Calculated properties

Rh₂FeGa(100) surface (I4/mmm, #139) was studied in learned potential, on a structure that it relaxed and DFT didn't, where its MLIP adsorption energy of O (MLIP-relaxed structure, no DFT relaxation) equals 0.36 eV.